When Ca2GdYLi4Pb4 (space group C2/m) is calculated with DFT (PBEsol), the alloy formation enthalpy from the P-3m1 parent compounds CaYLi2Pb2 and CaGdLi2Pb2 is 0.115 meV/atom, the polycrystalline Poisson's ratio ν (Hill average) is 0.187, the longitudinal wave speed cL in a polycrystal is 3.436 km s⁻¹, the speed of sound (shear waves, polycrystal) is 2.132 km s⁻¹ and the ΘD (elastic) is 241.1 K.